Computed values

At the PBEsol level, the (001) surface of Ta3WRu2 (space group Imma) (20.1 Å film) shows a density of states within about 0.2 eV of the Fermi level of 0.662 states/eV per atom.